DFT results

- the 180° domain wall on (010) in polar orthorhombic (Pca21) ZrO2, with the tetragonal pattern kept and the polar layers shifted by half a cell, strained across the polar axis by -3% along a and 0% along b: PBEsol (remark: not checked against measurements) wall energy 214.2 mJ/m², barrier for the whole wall to move one step (with oxygen staying in its cation tetrahedron) 26.1 mJ/m², change in polarization across the wall (with oxygen staying in its cation tetrahedron) 116.7 μC/cm²